{"compound": "the reaction CHC(O)CHC(C)O* → CC(O)CHC(C)O* + H* on Rh(211)", "method": "RPBE//rev-vdW-DF2", "remark": "not checked against measurements", "ΔEr (each adsorbed species calculated separately) [eV]": -0.63}
{"compound": "reaction AlH(acac)* → Al(acac)* + H* on Al/Ir-terminated IrAl(110)", "system": "acac: acetylacetonate", "method": "r2SCAN+rVV10//rev-vdW-DF2", "remark": "this method puts whole depositions too far uphill; a bond is so stretched that an adsorbate may be little more than its pieces", "ΔEr (each adsorbed species calculated separately) [eV]": 0.00}
{"compound": "β-Si3N4(0001) with 6.0 NH2 and 6.0 NH per nm²", "system": "etch step (*N)2SiF2 + H(g) → (*N)SiHF2 + *N• (H• breaking the Si-N back bond, from the Si side; once the site has reacted with 1 HF; the site also has a dative bond to *NH2), 1.50 nm² cell", "method": "RPBE//r2SCAN+rVV10", "remark": "not checked against measurements; other bonds change too", "product energy relative to the isolated reactants, at the most favourable site found [eV]": -0.18}
{"compound": "Si(100) 2×1 with both atoms of every dimer bearing one Cl", "system": "etch step (*Si)GeCl3 + Cl2(g) → *SiCl + GeCl4(g) (Cl2 breaking the last Ge-Si back bond; once the site has reacted with 2 Cl2; Ge in place of the reacting Si atom), A = 1.18 nm² per surface cell", "method": "RPBE//r2SCAN+rVV10", "remark": "not checked against measurements; includes the strain of a crowded layer", "net reaction energy including product desorption, relative to the separated reactants [eV]": -4.61}